beta-BiTaO4, Lu_Bi (site 2 of 2), 1/4 substitution | r2SCAN | substitutional energy: -6.3 eV
(0 1 0) KNO2 surface (P2_1/c), 9.5 Å thin film | r2SCAN | calculated minimum vertical band gap: 2.747 eV